Computed values

According to r²SCAN+SOC, In$_{2}$Ba$_{3}$Ge$_{4}$ (C2/m) has an atomic volume of 29.3 Å^3/atom. According to r2SCAN, SnCuBa (P4/nmm) has an atomic volume of 28.9 Å^3/atom.